DD-PBE0 on HSE06 geometries run on α-quartz SiO2, Pt interstitial (Pt_i), charge +1, spin 1/2, about C2 symmetry, nucleus: Pt with 2 O at 2.05 Å, part of the defect and with the most spin (remark: transition-metal guests' couplings missed their lab check; the orbital term is left out, and may be large) finished: axial hyperfine parameter b for platinum-195 (defined by A∥ = a + 2b) = 347 MHz